Computed values

When Hf segregated at the SiO₂/Si(001) interface on the Si site, abrupt interface model (1.69×10¹⁴/cm²) is calculated with DFT-HSE06 (remark: energies inside the oxide are probably several eV too high; an idealized interface; this method failed its lab check), the energy relative to the main interface site (in place of Si, in the interior of Si) is 4.07 eV, the energy relative to the main interface site (in place of Si, in the interface) is 0.00 eV and the energy relative to the main interface site (in place of Si, in the interior of SiO2) is 0.27 eV.

When Sc in place of Al, Ga or In at the interface of In0.5Al0.5As on In0.5Ga0.5As(001) (1.44×10¹⁴ per cm²) is calculated with DFT-r2SCAN, the energy relative to the main interface site (in place of In, in the interior of In0.5Al0.5As) is 0.12 eV and the energy relative to the main interface site (in place of Al, in the interior of In0.5Al0.5As) is 0.03 eV.

When C49-TiSi₂(010)/Si₀.₅Ge₀.₅(001) interface with As substituted for Ge or Si (1.62×10¹⁴/cm²) is calculated with DFT-r2SCAN (remark: an idealized interface; this method failed its lab check), the energy relative to the main interface site (in place of Si, in the interior of Si0.5Ge0.5) is 1.62 eV, the energy relative to the main interface site (in place of Ge, in the interior of Si0.5Ge0.5) is 1.55 eV, the energy relative to the main interface site (in place of Ge, in the sixth atomic layer of Si0.5Ge0.5) is 1.42 eV, the energy relative to the main interface site (in place of Si, in the third atomic layer of Si0.5Ge0.5) is 1.10 eV, the energy relative to the main interface site (in place of Si, in the first atomic layer of Si0.5Ge0.5) is 0.59 eV and the energy relative to the main interface site (in place of Si, in the first atomic layer of C49-TiSi2) is 0.00 eV.

We ran DFT-HSE06 on La substituting for Ni at the NiSi₀.₅Ge₀.₅(101̄)/Si₀.₅Ge₀.₅(111) interface (1.88×10¹⁴/cm²) (remark: another sort of site lies lower; a lone dopant may differ; an idealized interface; the same calculation in r2SCAN failed its lab check) and found that its energy relative to the main interface site (in place of Ni, in the second atomic layer of NiSi0.5Ge0.5) is 0.00 eV and its energy relative to the main interface site (in place of Ni, in the interior of NiSi0.5Ge0.5) is 3.41 eV.